Calculated properties

1. Zn2SeS (space group P-4m2, tetragonal): DFT-PBEsol bulk modulus 71 GPa
2. Bi2ScSbSe2Te4, sheet, +1.5% equibiaxial in-plane strain: hybrid DFT (HSE06) (remark: doubtful) electron affinity 4.6 eV
3. Ti2Nb2Co5Ni (space group P4/mmm, tetragonal), uniaxial strain ε = -1.5% along [110]: DFT-PBE net magnetic moment 0.4 μB/atom
4. Ta5TiC3Si3 (space group Cm, monoclinic), biaxially strained by -1.5% in the (001) plane: RPBE density of states within about 0.4 eV of the Fermi level 0.410 states/eV per atom